| Crystal | Symmetry | Method | Result |
|---|---|---|---|
| Au$_{2}$Pt$_{5}$La$_{5}$ | C2/m | DFT (r2SCAN) | V$_{zz}$ at the Au nucleus 34.5 ×10²¹ V/m²; (V$_{xx}$ − V$_{yy}$)/V$_{zz}$ at the Au site 0.49; magnitude of C$_{Q}$(Au) 456 MHz; highest zero-field quadrupole resonance frequency of the Au nuclei 237 MHz |
| HgIn2Te2Se2 | P1 | r2SCAN+rVV10 | V$_{zz}$ at the Hg nucleus 4.15 ×10²¹ V/m²; (V$_{xx}$ − V$_{yy}$)/V$_{zz}$ at the Hg site 0.91; magnitude of C$_{Q}$(Hg) 38.8 MHz; highest zero-field quadrupole resonance frequency of the Hg nuclei 21.9 MHz |
| Ga$_{3}$AuZr$_{4}$ | Pmm2 | DFT (r2SCAN) | V$_{zz}$ at the Au nucleus -14.1 ×10²¹ V/m²; (V$_{xx}$ − V$_{yy}$)/V$_{zz}$ at the Au site 0.23; magnitude of C$_{Q}$(Au) 187 MHz; highest zero-field quadrupole resonance frequency of the Au nuclei 94.1 MHz |
| Pt$_{2}$NiNb | Pmmn | DFT (r2SCAN) | V$_{zz}$ at the Pt nucleus -5.38 ×10²¹ V/m²; (V$_{xx}$ − V$_{yy}$)/V$_{zz}$ at the Pt site 0.44 |
| Zn$_{2}$Au$_{7}$Ag | I4/mmm | DFT (r2SCAN) | V$_{zz}$ at the Ag nucleus 0.34 ×10²¹ V/m² |
| Zn$_{5}$PtNi$_{2}$Mg$_{2}$ | P4/mbm | DFT (r2SCAN) | V$_{zz}$ at the Pt nucleus -2.44 ×10²¹ V/m²; (V$_{xx}$ − V$_{yy}$)/V$_{zz}$ at the Pt site 0.00 |
| LaNbIr2Al | I-4m2 | DFT (r2SCAN) | V$_{zz}$ at the Ir nucleus 18.1 ×10²¹ V/m²; (V$_{xx}$ − V$_{yy}$)/V$_{zz}$ at the Ir site 0.48; magnitude of C$_{Q}$(Ir) 357 MHz; highest zero-field quadrupole resonance frequency of the Ir nuclei 185 MHz |
| In$_{2}$AuPt$_{2}$ | Immm | DFT (r2SCAN) | V$_{zz}$ at the Pt nucleus -19.2 ×10²¹ V/m²; (V$_{xx}$ − V$_{yy}$)/V$_{zz}$ at the Pt site 0.87; V$_{zz}$ at the Au nucleus 27.0 ×10²¹ V/m²; (V$_{xx}$ − V$_{yy}$)/V$_{zz}$ at the Au site 0.22; magnitude of C$_{Q}$(Au) 358 MHz; highest zero-field quadrupole resonance frequency of the Au nuclei 180 MHz |
| Hg$_{2}$PbCs$_{3}$Cl$_{9}$ | P-3m1 | r2SCAN+rVV10 | V$_{zz}$ at the Pb nucleus 0.72 ×10²¹ V/m²; V$_{zz}$ at the Hg nucleus 0.60 ×10²¹ V/m²; (V$_{xx}$ − V$_{yy}$)/V$_{zz}$ at the Hg site 0.00; magnitude of C$_{Q}$(Hg) 5.60 MHz; highest zero-field quadrupole resonance frequency of the Hg nuclei 2.80 MHz |
| PtIrNi$_{2}$ | R-3m | DFT (r2SCAN) | V$_{zz}$ at the Ir nucleus 7.27 ×10²¹ V/m²; (V$_{xx}$ − V$_{yy}$)/V$_{zz}$ at the Ir site 0.00 |
| TiIrAuZn | P4mm | DFT (r2SCAN) | V$_{zz}$ at the Ir nucleus 1.63 ×10²¹ V/m²; (V$_{xx}$ − V$_{yy}$)/V$_{zz}$ at the Ir site 0.00 |
| HfPdPt | I4mm | DFT (r2SCAN) | V$_{zz}$ at the Pt nucleus -26.4 ×10²¹ V/m²; (V$_{xx}$ − V$_{yy}$)/V$_{zz}$ at the Pt site 0.00 |
| IrPt$_{3}$O$_{8}$ | P6$_{3}$mc | DFT (r2SCAN) | V$_{zz}$ at the Ir nucleus 26.1 ×10²¹ V/m²; (V$_{xx}$ − V$_{yy}$)/V$_{zz}$ at the Ir site 0.00; magnitude of C$_{Q}$(Ir) 516 MHz; highest zero-field quadrupole resonance frequency of the Ir nuclei 258 MHz |
| Ga$_{3}$PtSr$_{2}$ | Pmm2 | DFT (r2SCAN) | V$_{zz}$ at the Pt nucleus 29.3 ×10²¹ V/m²; (V$_{xx}$ − V$_{yy}$)/V$_{zz}$ at the Pt site 0.52 |
| Al$_{3}$Ir$_{2}$NiZr$_{2}$Hf | Amm2 | DFT (r2SCAN) | V$_{zz}$ at the Hf nucleus 16.8 ×10²¹ V/m²; magnitude of C$_{Q}$(Hf) 1369 MHz; highest zero-field quadrupole resonance frequency of the Hf nuclei 293 MHz |
| Pt$_{3}$Mg$_{2}$Ca$_{3}$ | P6$_{3}$/mcm | DFT (r2SCAN) | V$_{zz}$ at the Pt nucleus 17.1 ×10²¹ V/m² |